Simulation summary

v2-sregTM gives a neutral Vac_{Pt} center (site 1 of 4) in Au1 Pt9 V2 (No. 123) (calculated in a cell of 24 atoms) (remark: doubtful) a net spin moment of the cell of 1.965 μB.

r2SCAN meta-GGA gives Al1 C1 N1 Nb1 (11-20) (No. 156) (8.1 Å thick) a surface energy of 1.6 J/m2.

r2SCAN meta-GGA predicts that a W_{Co} center in Co3 Si1 (No. 194) (substituted fraction x = 1/18) has a substitution energy of 0.5 eV.

DFT (PBEsol) gives the (100) surface of BaCu8P4 (P-1) (10.1 Å film) a work function of 4.6 eV.

MS1 gives Te substituting for Se (site 2 of 2) in Hg4SSe3 (Pmn21) (1 in 12) (remark: doubtful: it includes the strain energy of another functional's geometry) a substitution energy of 0.0 eV.

r2SCAN meta-GGA gives S substituting for O (site 2 of 4) in Sc2ZnO4 (R3m) (1 in 16) a lattice constant a of 6.275 Å, a lattice constant c of 15.17 Å, a mean distance from the doped site to its 4 nearest neighbours of 2.378 Å and a change in volume per atom of 3.960 %.

r²SCAN+rVV10 predicts that O4 Ta1 Y1 (No. 31) (remark: doubtful) has an electron effective mass of 3.31 m_e.

PET-OMat-S (machine-learned potential) gives a Br_{Te} center in Ge2 Se1 Te1 (No. 160) (substituted fraction x = 1/7) a substitution energy of -0.1 eV.